At the LDA level, brucite MgH2O2 (P-3m1) shows a theoretical band gap of 4.68 eV. According to PET-MAD-S 1.6 (machine-learned potential), gallium antimonide (-1.2% equibiaxial strain in (001)) has an energy relative to the unstrained cell of 1.930 meV/atom and a mean in-plane stress, positive in tension of -0.921 GPa. At the GGA-PBE level, zinc telluride shows a mean electron effective mass of 0.08 m_e. When it is measured, the electron mass is 0.122 m_e (cubic). At the mBJ level, InAl2P2As (I-4m2) (in the unit cell of InAl2P2Sb) shows a theoretical band gap of 2.10 eV. At the LDA level, half-Heusler TiNiGe (F-43m) shows a hole mass (harmonic mean over directions) of 0.884 m_e, a shear modulus (Hill average) of 96.15 GPa, a Young's modulus (Hill average) of 243.7 GPa, an elastic constant C11 of 286.4 GPa and an elastic constant C12 of 118.7 GPa. At the LDA level, borane (Pm-3m) shows a density of states within about 0.4 eV of the Fermi level of 0.087 states/eV per atom. According to r²SCAN, dicalcium nitride (R-3m) has a resistivity times mean free path, ρλ (in the basal plane) of 22.34 10⁻¹⁶ Ω m² and a resistivity times mean free path, ρλ (along c) of 326.1 10⁻¹⁶ Ω m². According to PBE0, rock-salt PbSe (Fm-3m) (-1.5% biaxial strain in the (111) plane) has a theoretical band gap of 1.06 eV. Experimentally, unstrained PbSe (Fm-3m) has a band gap of 0.27 eV (approximate). According to PBE+D3, AlBP2 (P-4m2) (-1% uniaxial strain along [100]) has a theoretical band gap of 0.53 eV. According to GGA-PBEsol, CdZn2SeTe2 (I-4m2) has an elastic Debye temperature of 208.6 K. According to PET-OMAD-S (machine-learned potential), BeRh (Pm-3m) has a shear modulus (Hill average) of 105.0 GPa, a Young's modulus (Hill average) of 269.8 GPa, an elastic constant C11 of 370.5 GPa, an elastic constant C12 of 127.0 GPa, an elastic constant C44 of 95.17 GPa and a Poisson's ratio (Hill average) of 0.284. At the r2SCAN+SOC level, TiTaCu2 (P-6m2) shows a theoretical band gap of 0.00 eV.